## Nb-W-Zn compound NbWZn<sub>4</sub> in F-43m, no. 216
r2SCAN results
intensity reflection coefficient at 450 nm: 50 %
intensity reflection coefficient at 550 nm: 52 %
intensity reflection coefficient at 633 nm: 50 %
intensity reflection coefficient at 650 nm: 51 %

## yttrium nickel iridium phosphide (Y<sub>2</sub>Ni<sub>3</sub>IrP<sub>4</sub>) in P-4m2, no. 115
r2SCAN results
intensity reflection coefficient at 450 nm: 51 %
intensity reflection coefficient at 550 nm: 50 %
intensity reflection coefficient at 633 nm: 48 %
intensity reflection coefficient at 650 nm: 47 %